DFT results

DFT (LDA) predicts that Ge3S2Sn2Te3 (space group Cm, no. 8) (uniaxial [010] strain of -0.8%) has a volume per atom of 24.9 Å³/atom.
r2SCAN+D3(BJ) gives ClCu2N (space group C2, no. 5) a density of states N(E) averaged over approximately EF ± 0.2 eV of 0.394 states/eV per atom and a mean carrier speed at the Fermi energy of 3.781 10⁵ m/s.
DFT-PBE gives Cd2Hg2S2TeSe (space group Pm) a volume per atom of 29.8 Å³/atom.
MACE-MPA-0 (machine-learned potential) gives La2ScTa (space group Pmm2, no. 25) a G_VRH of 14.05 GPa, a VRH-averaged elastic modulus E of 38.05 GPa, an isotropic Poisson ratio (VRH) of 0.354, a vL (polycrystal) of 2.806 km/s, a polycrystalline transverse sound velocity of 1.334 km/s and a Debye temperature from elastic constants of 149.9 K.
DFT-PBEsol gives Li2ThN2 (space group P-3) (at 6 GPa) a softest optical mode frequency at q = 0 (negative if unstable) of 22.21 1/cm, a direction-averaged optical dielectric constant of 7.191, a directionally averaged long-wavelength refractive index of 2.682 and a birefringence Δn (ne − no) of -0.393.
MACE-MPA-0 (machine-learned potential) predicts that MgHgZnS3 (space group P3m1) (remark: without LO-TO splitting) has a highest optical phonon frequency at Γ of 345 1/cm.
RPBE predicts that BGaInSb3 (space group P3m1, no. 156) has an E_f of 0.21 eV/atom.
vdW-DF-cx predicts that Ru3Si2Y (space group P6/mmm, no. 191) has an E_f of -0.62 eV/atom.
DFT-PBEsol gives BiPS4 (bismuth thiophosphate) (space group I-4, no. 82) (remark: without LO-TO splitting) a highest optical phonon frequency at Γ of 526 1/cm.
DFT-PBE gives GeSc2Se2Te2 (space group Pmm2, no. 25) a volume per atom of 26.8 Å³/atom.
PET-OMat-S (machine-learned potential) predicts that CrN2Zr (space group P-6m2, no. 187) (remark: not the ground state) has a volume per atom of 12.6 Å³/atom.
DFT (LDA) gives ordered Sc0.8In0.2N (space group R-3m, no. 166) a hole effective mass (harmonic mean over directions) of 0.388 m_e.
DFT-PBE predicts that GaSb (gallium antimonide) (space group P4/mmm, no. 123) has a calculated density of 6.305 g/cm3, a nearest-neighbor distance averaged over all atoms of 2.879 Å, a unit-cell parameter a of 4.091 Å, a c-axis lattice parameter of 9.040 Å and a Ga-site bond length averaged over the 6 nearest neighbours of 2.959 Å. Experimentally, GaSb (sphalerite, F-43m) has a density of 5.619 g/cm³.
vdW-DF-C09 gives LiMg7 (space group P-6m2, no. 187) (-0.5% biaxial strain parallel to (0001)) a volume per atom of 21.9 Å³/atom.
GW (G₀W₀@PBE) predicts that alpha-lithium aluminate (space group R-3m, no. 166) (uniaxial [0001] strain of -1.5%) has a calculated Eg of 8.99 eV.
DFT-PBEsol gives AsCa4KO3 (space group P-6m2, no. 187) (-2% biaxial strain parallel to (10-10)) a me* of 0.38 m_e.
DFT-PBE gives HfOS3Sn (space group Cm, no. 8) a me* of 0.40 m_e.
DFT-PBEsol predicts that CoMnPdPt (space group P4mm, no. 99) has a density of states N(E) averaged over approximately EF ± 0.2 eV of 1.378 states/eV per atom, a mean carrier speed at the Fermi energy of 2.323 10⁵ m/s, a spin polarisation of the electronic states near the Fermi level of -14.35 % and a max. atomic spin moment ms of 3.156 Bohr magnetons.
PBE+D3(BJ) predicts that ReSe4Ta (space group P-6m2, no. 187) (under 2 GPa) has a calculated Eg of 0.00 eV.
DFT-r2SCAN predicts that CdGeMgO6Si (space group R3, no. 146) (-3% biaxial strain parallel to (0001)) has a unit-cell parameter a of 4.800 Å, a c-axis lattice parameter of 14.53 Å, a calculated density of 5.730 g/cm3, a nearest-neighbor distance averaged over all atoms of 1.846 Å, a shortest Mg–neighbor distance in the first coordination shell of 2.011 Å and a distance from magnesium to the furthest atom in its first coordination sphere of 2.215 Å.
PET-OMat-S (machine-learned potential) gives AgCl2Rb (space group P-3m1, no. 164) a softest optical mode frequency at q = 0 (negative if unstable) of 38.39 1/cm.
SCAN predicts that SbGaN2 (space group P3m1) (remark: doubtful: it includes the strain energy of another functional's geometry) has an E_f of 0.27 eV/atom.
DFT-r2SCAN gives BiTaO4 (bismuth tantalate) (space group Cmmm, no. 65) an E_f of -2.27 eV/atom.
MACE-MPA-0+D3(BJ) (machine-learned potential) gives CO8Si2Ti (space group P3, no. 143) an E_f of -2.50 eV/atom.